DFT results

A neutral Hf vacancy defect in HfTa$_2$MoC$_4$ [I-4m2] (32-atom cell, from the pure elements) was studied in PET-OMat-S (machine-learned potential), where its energy of formation equals 4.9 eV.
Within DFT (PBEsol), the (001) surface of VCr2 [I4/mmm] (4.3 Å film) (remark: doubtful) is found to have a net magnetization of 1.2 μB/atom.
Within MACE-MPA-0 (machine-learned potential), ordered Hf$_{0.5}$Ti$_{0.5}$NbO$_4$ [Imm2] (remark: without LO-TO splitting) is found to have an ω$_{max}$(Γ) of 608 cm^-1.
Mg2Hg4S2TeSe3 [P1] was studied in r2SCAN meta-GGA, where its θ$_D$^el equals 170.7 K.